GGA-PBEsol predicts that N on Sb's site in AlSb [F-43m] (charge -1, 1 unpaired electron) (remark: its small supercell probably lowers the symmetry) has a N self-force constant along the softest principal axis of 8.1 eV/Å², a N self-force constant in the principal direction of intermediate stiffness of 9.1 eV/Å² and a maximum principal value of the onsite force-constant tensor Φii of the nitrogen atom of 9.2 eV/Å².
HSE06 predicts that a nitrogen dopant on an oxygen site (NO) in B4 ZnO (neutral, 1 unpaired electron) has a N self-force constant along the softest principal axis of 8.2 eV/Å², a N self-force constant in the principal direction of intermediate stiffness of 10.3 eV/Å² and a maximum principal value of the onsite force-constant tensor Φii of the nitrogen atom of 11.7 eV/Å².